La3Pd2Ga2 [Pbcm]
functional: r2SCAN
mean Bader basin volume (La): 24.4 Å³
mean Bader basin volume (Pd): 23.8 Å³
mean Bader basin volume (Ga): 24.1 Å³

orthorhombic AlMg14Y [Amm2]
functional: r2SCAN
mean Bader basin volume (Y): 21.6 Å³
mean Bader basin volume (Mg): 19.5 Å³
mean Bader basin volume (Al): 50.1 Å³

monoclinic Zn2MgTeO6 [C2/c]
functional: r2SCAN
mean Bader basin volume (Mg): 4.7 Å³
mean Bader basin volume (Zn): 10.4 Å³
mean Bader basin volume (Te): 8.5 Å³
mean Bader basin volume (O): 13.3 Å³

hexagonal Al2Pd3Y3 [P6_3/mcm]
functional: r2SCAN
mean Bader basin volume (Y): 17.8 Å³
mean Bader basin volume (Pd): 27.0 Å³
mean Bader basin volume (Al): 13.9 Å³

orthorhombic KGeON [Pca2_1]
functional: r2SCAN
mean Bader basin volume (K): 19.1 Å³
mean Bader basin volume (Ge): 8.6 Å³
mean Bader basin volume (O): 17.9 Å³
mean Bader basin volume (N): 15.0 Å³

monoclinic C6H24I2N4O2 [P2_1/c]
functional: r²SCAN+rVV10
mean Bader basin volume (C): 7.8 Å³
mean Bader basin volume (H): 4.7 Å³
mean Bader basin volume (O): 20.0 Å³
mean Bader basin volume (N): 12.6 Å³
mean Bader basin volume (I): 52.8 Å³

Rh5PdPt6 [Immm]
functional: r2SCAN
mean Bader basin volume (Rh): 13.6 Å³
mean Bader basin volume (Pd): 13.8 Å³
mean Bader basin volume (Pt): 15.8 Å³

cubic U3BaK4O12 [Im-3m]
functional: r2SCAN
mean Bader basin volume (K): 19.9 Å³
mean Bader basin volume (Ba): 22.5 Å³
mean Bader basin volume (U): 14.5 Å³
mean Bader basin volume (O): 16.5 Å³

Cs2Cd2Po2S [C2/m]
functional: r²SCAN+rVV10
mean Bader basin volume (Cs): 40.3 Å³
mean Bader basin volume (Cd): 23.8 Å³
mean Bader basin volume (Po): 53.0 Å³
mean Bader basin volume (S): 33.6 Å³

RbH2SeI [Pmma]
functional: r²SCAN+rVV10
mean Bader basin volume (Rb): 30.1 Å³
mean Bader basin volume (H): 7.8 Å³
mean Bader basin volume (Se): 37.7 Å³
mean Bader basin volume (I): 55.9 Å³

Sc4Ru5In [P4/mmm]
functional: r2SCAN
mean Bader basin volume (Sc): 10.0 Å³
mean Bader basin volume (Ru): 21.6 Å³
mean Bader basin volume (In): 15.4 Å³

CuCoIrS4 [Imma]
functional: r2SCAN
mean Bader basin volume (Cu): 13.7 Å³
mean Bader basin volume (Co): 9.2 Å³
mean Bader basin volume (Ir): 15.1 Å³
mean Bader basin volume (S): 18.6 Å³

orange HgI2 [P42/nmc]
functional: r²SCAN+rVV10
mean Bader basin volume (Hg): 28.0 Å³
mean Bader basin volume (I): 46.4 Å³

K2MnI4 [P21/m]
functional: r²SCAN+U+rVV10
mean Bader basin volume (K): 23.4 Å³
mean Bader basin volume (Mn): 16.1 Å³
mean Bader basin volume (I): 56.1 Å³

triclinic C10H12N2O [P-1]
functional: r²SCAN+rVV10
mean Bader basin volume (C): 9.8 Å³
mean Bader basin volume (H): 6.2 Å³
mean Bader basin volume (O): 18.0 Å³
mean Bader basin volume (N): 13.6 Å³

rhombohedral K2CdC2O6 [R-3m]
functional: r2SCAN
mean Bader basin volume (K): 18.0 Å³
mean Bader basin volume (Cd): 14.3 Å³
mean Bader basin volume (C): 3.4 Å³
mean Bader basin volume (O): 14.9 Å³